Calculated properties

Within PET-MAD-S 1.6 (machine-learned potential), monoclinic Sr3Cu2Sn4 (C2/m, no. 12) is found to have a lowest optical phonon at the zone centre (negative if imaginary) of 46.57 cm⁻¹.